Na2TaNbO6 (R3) / PBEsol / mixing enthalpy with respect to R3c NaNbO3 and R3c NaTaO3: 2.146 meV/atom